Compound & Symmetry & System & Method & Result & lab value \\
\hline
perovskite rubidium manganese trifluoride & - & - & WC & magnetic moment 0.0 Bohr magnetons per atom & - \\
CuGaAsCl & - & sheet & LDA (VWN) & N(E) within ~0.2 eV of E$_F$ 0.542 states/eV per atom & - \\
wurtzite AlAs & P63mc & on the lattice of GaAs & DFT (LDA) & bulk modulus K 80 GPa & unstrained AlAs (zincblende, F-43m): bulk modulus = 77 GPa \\
TaWAl$_6$ & P$\bar{6}$m2, hexagonal & - & WC & N(E) within ~0.2 eV of E$_F$ 0.611 states/eV per atom & - \\
NbWSe$_4$ & - & sheet, on the lattice of NbWS4 & DFT-PBEsol & nearest-neighbor distance averaged over all atoms 2.527 Å; thickness excluding van der Waals radii 3.534 Å; average nearest-neighbor distance at the 3-coordinate Se site 2.542 Å & - \\
InGa3N4 & P63mc & +1.12% shear strain between [1-100] and [0001] & PET-OMat-S (machine-learned potential) & strain energy per atom 0.421 meV per atom; shear stress 0.910 GPa & - \\
CAS2 & P$\bar{3}$c1, trigonal & - & DFT-PBE & formation energy -3.0 eV per atom & CaAl2Si2O8 (hexagonal): formation enthalpy = -1004.3 kcal/mol (298 K) \\
ScGa3Al2N6 & P3m1 & - & DFT-PBE & a 3.230 Å; c-axis length 15.73 Å; density 4.583 g/cm^3; nearest-neighbor distance averaged over all atoms 1.950 Å; minimum distance from Ga to its nearest neighbors 1.965 Å; distance from Ga to its farthest first-shell neighbor 1.990 Å & - \\